Simulation summary

Y2Ga (I4/mmm) by PBEsol -> K0 58 GPa
tetragonal LaSb2O4I (P4/mmm, no. 123) by r²SCAN -> cell volume per atom 18.5 A^3/atom
Hf2IrCu (Fm-3m) by HSE06 -> calculated bandgap 0.00 eV
In4Al2PAs5 (P3m1) by r²SCAN -> calculated lowest direct band-gap energy E_dir 0.821 eV
PtCuGa (P63/mmc) by PBEsol -> lowest zone-center optical phonon frequency (negative if imaginary) 19.15 1/cm
Hf2B (R-3m) by PBEsol -> density of states within about 0.2 eV of the Fermi energy 0.520 states/eV per atom
Cu5In (C2/m) by r²SCAN -> density of states within about 0.2 eV of the Fermi energy 0.305 states/eV per atom
rhombohedral ScKS2 (R-3m, no. 166) by PBEsol (remark: without LO-TO splitting) -> highest-frequency Γ mode without LO–TO splitting 331 1/cm